First-principles data

formula & symmetry & system & functional & remark & result \\
\hline
Cs2Li2TiO4 & P-1 & - & r2SCAN meta-GGA & - & shear modulus G 19 GPa; E 49 GPa \\
Hg$_2$CdTe$_3$ & #9 & - & r2SCAN+rVV10 & - & net magnetic moment μ 0.0 μ_B/atom \\
CaZnSe$_2$ & #31 & (010) slab & r2SCAN+rVV10 & - & specific surface energy 0.5 J/m2 \\
Sr$_3$Cu$_2$O$_4$Cl$_2$ & #139 & - & r2SCAN, with HSE06's ε∞ & - & static dielectric constant ε$_0$ 10 \\
Ba$_2$ZnSi$_2$O$_7$ & #15 & - & r2SCAN+U & - & enthalpy of formation -3.1 eV atom⁻¹ \\
Ba8La & I4/mmm & (301) surface & r2SCAN meta-GGA & - & E$_{vac}$ − E$_F$ 2.5 eV \\
MgCdSeS & P3m1 & - & Boltzmann equation in r2SCAN & - & Wigner coherence term as a fraction of the total lattice thermal conductivity at room temperature (r2SCAN, Boltzmann transport) 0.70 %; κ$_L$,max/κ$_L$,min at room temperature (r2SCAN, BTE) 1.42; lattice thermal conductivity along the least conductive direction at room temperature (BTE, r2SCAN) 7.53 W/mK; r2SCAN BTE mode-averaged phonon linewidth normalized by frequency at room temperature 1.31 %; mean κ$_{lat}$ at room temperature obtained by solving the phonon Boltzmann equation with r2SCAN force constants 9.64 W/mK \\
FeNbO$_4$ & #12 & - & Boltzmann equation in the hybrid HSE06 & without scattering by spins & ratio of maximum to minimum directional lattice thermal conductivity at room temperature from the Boltzmann transport equation with HSE06 1.59; lowest principal lattice thermal conductivity (LTC) at room temperature from an HSE06 phonon BTE calculation 6.77 W/mK; average lattice thermal conductivity at room temperature from the Boltzmann transport equation (HSE06) 8.40 W/mK; orientation-averaged phonon thermal conductivity at room temperature for a crystallite size of 50 nm, calculated with the HSE06 hybrid functional 4.5 W/mK \\
CdBeSe$_2$ & #122 & temperature: 600, bands: hse06, carriers: electrons, doping: 19 & AMSET without the carriers' screening of phonons (r2SCAN's bands fitted to HSE06's, with spin-orbit coupling) & - & Seebeck coefficient calculated with AMSET at 600 K and an electron concentration of 10¹⁹ cm⁻³ -186 uV/K; AMSET-calculated power factor (PF) at 600 K, maximised over electron concentration 3.7 μW/(cm K²); maximum n-type power factor along the best axis at 600 K (AMSET) 3.9 μW/(cm K²); AMSET n-type PF_best/PF_worst at 600 K and the optimal doping for the best axis 1.3; peak n-type ZT at 600 K with an assumed lattice thermal conductivity 0.19 \\
Bi$_2$GeO$_5$ & #36 & - & HSE06 with spin-orbit coupling where it matters, over all directions & - & m$_e$* 0.56 mₑ \\
MnInAlS$_4$ & #82 & - & r2SCAN meta-GGA & - & enthalpy of formation -1.0 eV atom⁻¹ \\
V$_2$CAs MAX phase & - & (10$\bar{1}$0) slab & r2SCAN meta-GGA & - & specific surface energy 1.6 J/m2 \\